Formula; Space group; System; Method; Result
ZnCd3S4; Amm2, no. 38; O_{i}^{×} center, 32-atom cell; DFT-r2SCAN; maximum host-atom displacement Δr_max 0.549 Å
PdPtGe4; R-3m, no. 166; Ag_{Pt} center, 1 in 4; DFT-r2SCAN; DOS near E_F (about ±0.4 eV) 0.396 states/eV per atom